First-principles data

Within r²SCAN, SrTl in Pm-3m is found to have an enthalpy of formation of -0.52 eV per atom.